In1 Nd1 O1 Se2 (P4/nmm) was studied in PBEsol+SOC, where its electronic density of states near the Fermi level (within about 0.2 eV) equals 1.213 states/eV per atom, its maximum atom-resolved spin moment equals 2.754 μ_B and its magnitude of the largest atomic orbital magnetic moment equals 2.171 μ_B.

Ru4 Ti1 V3 (P4/mmm) was studied in DFT-HSE06, where its electronic density of states near the Fermi level (within about 0.2 eV) equals 0.844 states/eV per atom.

Within MS0, Cr3 V2 (I4/mmm) (-0.5% equibiaxial strain in (110)) is found to have an electronic density of states near the Fermi level (within about 0.2 eV) of 0.655 states/eV per atom, an E_strain of 0.627 meV per atom and an average in-plane stress (tensile positive) of -1.768 GPa.

Rh7Ga (Fm-3m) was studied in MS-B86bl (remark: doubtful), where its electronic density of states near the Fermi level (within about 0.2 eV) equals 1.042 states/eV per atom.